InMoO4 [#65]; r2SCAN+U; elastic constant (C11): 447 GPa; elastic constant (C12): 51.7 GPa; elastic constant (C13): 158 GPa; elastic constant (C22): 337 GPa; elastic constant (C23): 151 GPa; elastic constant (C33): 410 GPa
CaAg2RuF8 [P2/m]; r2SCAN shifted to the HSE06 gap; refractive index at 589 nm (at 33° from a): 1.80; refractive index at 589 nm (along b): 2.29; refractive index at 589 nm (at 37° from c): 3.15
Mg2Ni3Rh [P63/mmc]; DFT (r2SCAN); absorption of a small sphere in water (400 to 700 nm): 16 μm²/μm³; absorption of a small sphere in water (700 to 1350 nm): 4.4 μm²/μm³
K5CuPoO2 [P4/mmm]; r2SCAN+rVV10; hole mass (in the ab plane): 4.0 m_e; hole mass (along c): 13 m_e